Simulation summary

the Σ89 (994)[1-10] symmetric tilt grain boundary in bcc Ta was studied in PBEsol + Landauer transport (remark: the same calculation in r2SCAN missed its lab check; may depend on the cell's size), where its area-specific resistance equals 0.957 fΩ m², its R̄ equals 62.7 % and its area-normalised Landauer conductance, G/A equals 0.6556 ×10¹⁵ S/m².
Co on B's site in free-standing monolayer h-BN was studied in dielectric-dependent range-separated hybrid r²SCAN (remark: the conduction band edge is a weakly bound state; such values missed their lab check), where its transition level ε(0/+) measured down from the CBM equals 6.88 eV and its transition level ε(−/0) measured down from the CBM equals 3.49 eV.
Within r²SCAN+rVV10, the reaction W-O + HF → W-F + H-O of one molecule with one W-O bond in amorphous WO3 (lowest found in a search over such bonds) (remark: barely checked against measurements; a learned potential made the glass; its cells are open ones, with large voids; probably about 0.2 eV too low, to judge by coupled cluster on molecules; the search is unsure in glasses with a metal; the molecule may have easier ways to react; the attacked bond doesn't fully break; a higher saddle may lie on the way) is found to have an energy of the transition state with respect to the separated reactants (free molecule and glass) of -0.51 eV.
Within HSE06, interstitial C near the interface of SiO2 on the polar faces of 4H-SiC (model 3) (4.8 Å into the amorphous SiO2 from interface 1, the Si face, (0001), of 4H-SiC against SiO2, bonded to 1 O + 1 Si at charge +2, bonded to 1 O + 2 Si at charge -2) (remark: one site in one model; its depth differs with its charge) is found to have a M_tot (spin) for charge state -1 of 1 μ_B, a shortest bond distance from the C atom, to a neighbouring O, charge state -1 of 1.318 angstrom, a q_IAO(C), charge state -1 of -0.51 e and a max. Hirshfeld spin per atom (C, q = -1) of 0.45 μ_B.
the gas-phase protolysis AlFI2 + HI → AlI3 + HF was studied in transition-state theory with Eckart tunneling on ωB97M-V//ωB97X-D3(BJ) (remark: this method missed its lab check on rates), where its log₁₀ of the second-order rate constant (cm³ molecule⁻¹ s⁻¹) in the infinite-pressure limit at 100 °C equals -15.5, its log₁₀ of the second-order rate constant (cm³ molecule⁻¹ s⁻¹) in the infinite-pressure limit at 200 °C equals -14.9, its log₁₀ of the second-order rate constant (cm³ molecule⁻¹ s⁻¹) in the infinite-pressure limit at 300 °C equals -14.6 and its log₁₀ of the second-order rate constant (cm³ molecule⁻¹ s⁻¹) in the infinite-pressure limit at 400 °C equals -14.4.
Within PBEsol on r²SCAN geometries, interstitial Cr diffusion in Ti2AlN (P63/mmc) (remark: not checked against measurements) is found to have an Em in the (001) plane of 0.32 eV, an upper bound on the 3D migration barrier of 4.87 eV and a highest saddle-point energy along the Cr diffusion path relative to bulk Cr of 3.69 eV.
Within r²SCAN+rVV10//rev-vdW-DF2, the reaction SiH3N(CH3)2* → N(CH3)2* + SiH3* on Ni-terminated δ-Ni2Si(100) (axes b < a < c) precovered with 22.9 Ni per nm² (in-plane cell area 1.05 nm²) (remark: the same calculation in rev-vdW-DF2 missed its lab check on clean surfaces' barriers; may include the slab's own magnetism; a pose with a barely broken bond is lower; an adsorbed state may be short-lived; it may split as it lands) is found to have an energy barrier for the surface reaction from the adsorbed initial state of 1.36 eV.
Within r²SCAN with half a core hole, an O atom (neighbours Ga at 1.84 Å (which has 4 O), Ga at 1.89 Å (5 O), Ga at 2.11 Å (5 O)) in a-InGaO (In:Ga = 1:2) (quenched sample no. 7, free of defects, convolved with a 1 eV broadening function, energies calibrated on the observed peak of ZnO) (remark: not checked against measurements; a learned potential made the glass) is found to have an O K-edge absorption cross section at the 1st of 3 peaks of 1.25 Mb, a X-ray absorption cross-section σ at the 2nd of 3 O K-edge peaks of 0.95 Mb and an O K-edge absorption cross section at the 3rd of 3 peaks of 0.45 Mb.
Within r²SCAN, Mg on Al's site next to Si on Al's site in rhombohedral LaAlO3 (R-3c) (charge 0, C1 symmetry, atom: the defect's Si, with 6 O as neighbours) is found to have a single-atom spring constant k_max along the stiffest direction with all other atoms clamped of 30.4 eV/Å², an intermediate principal value of the onsite force-constant tensor Φii (all other atoms clamped) of 23.0 eV/Å² and an on-site IFC (softest axis, other atoms fixed) of 22.4 eV/Å².
the dissociation of adsorbed TaNBr4 into adsorbed TaBr4 and adsorbed N on the N-terminated (10-11) surface of ε-TaN was studied in optB88-vdW//rev-vdW-DF2 (remark: the same calculation in rev-vdW-DF2 missed its lab check; a lower path, on which other bonds change too, may exist), where its energy barrier for the surface reaction from the adsorbed initial state equals 2.41 eV.
Interstitial N diffusion in HfB2 (hafnium diboride) (P6/mmm) (fast-diffusion direction, parallel to the (001) plane) was studied in r²SCAN+rVV10 + harmonic transition-state theory on rescaled r²SCAN geometries and vibrations (remark: not checked against measurements; a lower path may have been missed), where its common logarithm of the diffusion constant in m² s⁻¹ at 100 °C equals -23.5, its common logarithm of the diffusion constant in m² s⁻¹ at 400 °C equals -16.2, its common logarithm of the diffusion constant in m² s⁻¹ at 800 °C equals -12.8, its effective activation energy of diffusivity, −kB d(ln D)/d(1/T), at 400 °C equals 1.21 eV and its log₁₀[D₀/(m² s⁻¹)] at 400 °C equals -7.2.
the gas-phase ion-pair formation e⁻ + SePhCl → SePh⁺ + Cl⁻ + e⁻ was studied in PBE0-D3(BJ)//ωB97X-D3(BJ) (remark: not checked against measurements), where its thermodynamic threshold energy at 0 K equals 7.13 eV.
Within HSE06, CaNiIn4 (Cmcm) (remark: not checked against measurements) is found to have a spin-summed Fermi surface area of 19.2 Å⁻², a ⟨vF⟩ of 10.0 ×10⁵ m/s and a Fermi-level DOS per atom of 0.290 states/(eV atom).
Within PBEsol on HSE06 geometries, Si-site Mn in sinoite (disilicon dinitride oxide) (charge -1, spin 2, about C1 symmetry, nucleus: Si with 1 O at 1.63 Å and 3 N at 1.68 to 1.73 Å, 2.96 Å from the atom with the most spin) is found to have a net spin within the atom's Voronoi cell of 0.014 electrons.
The reaction O-AlMe2* + AcOH → O-AlMe(OAc)* + CH4 (co-reactant's ligand exchange; following O-H* + AlMe3 → O-AlMe2* + CH4; the grafted Al is bonded to one O and one OH of the surface) on α-cristobalite SiO2(101) with 4.9 single silanols per nm² (1.63 nm² cell) was studied in r²SCAN+rVV10, where its highest occupied level of the slab relative to the vacuum level after the reaction and removal of any gaseous product equals -7.07 eV, its energy of the slab's lowest unoccupied state relative to the vacuum level after reaction and removal of any gas-phase product equals -1.61 eV and its Δμz per cell (z outward, surface after the step minus surface before, any gaseous product removed) equals 0.26 e Å.
polar orthorhombic (Pca21) Hf0.5Zr0.5O2 with Sc on 12.5% of the cation sites and W on 6.25% of the cation sites (stress-free, one quasi-random Hf13Zr13Sc4W2O64 cell, single domain, axis 1 the long one and 3 along the polarization as counted from fluorite) was studied in HSE06 (remark: not checked against measurements), where its elastic stiffness C11 equals 285 GPa, its elastic stiffness C22 equals 375 GPa, its elastic stiffness C33 equals 378 GPa, its elastic stiffness C23 equals 116 GPa, its elastic stiffness C13 equals 70 GPa and its elastic stiffness C12 equals 103 GPa.